Computed values

At the r2SCAN level, SrCaLaSbO6 in P-1 shows a K_0 of 131 GPa.
At the r2SCAN level, tetragonal Sc2CoNi in P4/mmm shows a λ at the reflectance dip of 600 nm and a reflectance at the dip of 39 %.
At the r2SCAN+rVV10 level, orthorhombic SrRhBi3 in Pmn21 shows an average Bader volume of Sr of 20.5 Å³, an average Bader volume of Rh of 22.9 Å³ and an average Bader volume of Bi of 33.2 Å³.
According to r2SCAN+rVV10, monoclinic Ba6RhN in C2/m has an elastic constant C46 of -3.0 GPa.
At the r2SCAN level, HfZr3Sb2 in P-4m2 shows an unscreened free-carrier plasma energy ħω_p of 3.69 eV, a lowest of the three principal unscreened plasma energies of 2.36 eV, a lowest volume plasmon energy E_p of 17.36 eV, a fraction of incident sunlight absorbed by an opaque specimen of 45 %, a visible light transmittance of a 10 nm film of 24 % and a hyperbolic bandwidth of 0.00 eV.
According to r2SCAN, monoclinic Fe2Al9 in P21/c has a Fe local moment of 0.44 Bohr magnetons.
According to r2SCAN, tetragonal IrGa5 in I4/mcm has a ρλ along the worst axis of 22.9 ×10⁻¹⁶ Ω m².
At the r2SCAN level, tetragonal Sc4Pt in I4/m shows a ρλ along the worst axis of 51.4 ×10⁻¹⁶ Ω m².
At the r2SCAN+rVV10 level, orthorhombic ErCo(CN)6·4H2O in Cmcm shows an elastic constant C11 of 71.3 GPa, an elastic constant C12 of 29.5 GPa, an elastic constant C13 of 42.8 GPa, an elastic constant C22 of 54.9 GPa, an elastic constant C23 of 37.3 GPa and an elastic constant C33 of 70.0 GPa.
According to r2SCAN, hexagonal Gd3Mg3InGa2 in P-62m has an average Bader volume of Gd of 21.4 Å³, an average Bader volume of Mg of 8.3 Å³, an average Bader volume of In of 48.9 Å³ and an average Bader volume of Ga of 38.4 Å³.
At the r2SCAN level, Ni2TiSi in P63/mmc shows an interband contribution to ε_2 at 3 eV of 20 and an interband contribution to ε_2 at 5 eV of 8.6.
According to r2SCAN, rhombohedral La3Pt8Zn in R3m has an average QTAIM charge of La of 1.61 e, an average QTAIM charge of Pt of -0.64 e and an average QTAIM charge of Zn of 0.32 e.